Calculated properties

tetragonal Sn4AgPt3Sr2 (No. 115) / SOGGA11 / density of states within about 0.4 eV of the Fermi level: 0.447 states/eV per atom
rhombohedral PrBa2SbO6 (No. 148), neutral Ba antisite on the Pr site, 40-atom host supercell, chemical potentials taken from the elemental phases / MACE-MPA-0 (machine-learned potential) / defect formation energy: 3.74 eV
rhombohedral SnSi8C (No. 160) / PET-MAD-S 1.6 (machine-learned potential) / elastic Debye temperature: 489.8 K
Fe2Ga3 (P-3m1), (0001) surface, 19.5 Å film / PBEsol+DMFT / computed band gap: 0.00 eV
cubic SnZnRhRu (No. 216), substitutional Al impurity at the Zn site, substituted fraction x = 1/8 / r²SCAN / lattice constant a: 6.195 Å / mean distance from the doped site to its 8 nearest neighbours: 2.653 Å / change in volume per atom: -0.016 %
tetragonal K2CsAsO4 (No. 121) / SevenNet-l3i5 (machine-learned potential) (remark: without LO-TO splitting) / top optical phonon: 745 cm⁻¹
trigonal ordered Mg0.875Zn0.125 (No. 156), neutral Mg antisite on the Zn site, 72-atom supercell / LAK / density of states within about 0.4 eV of the Fermi level: 0.306 states/eV per atom
GeO2 (Ibam) / r²SCAN (remark: doubtful) / hole mass (harmonic mean over directions): 3.749 m_e
ZrSi2O6 (C2/c), (001) surface, 5.1 Å film / r²SCAN / ionization potential: 7.42 eV
SrMg2Zn2In2 (R-3m), (11-20) surface, 4.6 Å film / r²SCAN / work function: 3.71 eV
In3GaN4 (P-4m2), neutral In vacancy (site 1 of 2), 32-atom cell / GGA-PBEsol / computed gap between filled and empty levels: 0.000 eV
rhombohedral Ni3Rh2 (No. 166) / GGA-PBEsol / volume: 11.9 Å³ per atom